DFT results

1. Al₂GaInN₄ [Cm]: HSE06 calculated width of the largest electronic gap close to E_F 2.984 eV, calculated E_LUMO − E_HOMO 2.984 eV
2. Ga4Se3S [P3m1]: LDA calculated width of the largest electronic gap close to E_F 0.738 eV, calculated E_LUMO − E_HOMO 0.738 eV